First-principles data

- C12H14Cl2N2O8 [P-1]: SevenNet-l3i5+D3(BJ) (machine-learned potential) E$_{form}$ -0.13 eV/atom
- Ti$_2$TaSn [P4$_2$/mmc, No. 131], biaxially strained by +2% in the (001) plane: r2SCAN atomic volume 18.6 Å3/atom
- C$_4$H$_4$Br$_2$ [P$\bar{1}$, No. 2]: r2SCAN+D4 hole effective mass (harmonic mean over directions) 3.047 m₀
- Mo$_2$CrMn$_3$ [R$\bar{3}$m, No. 166]: r2SCAN (remark: without LO-TO splitting) highest Γ-point phonon frequency 335 1/cm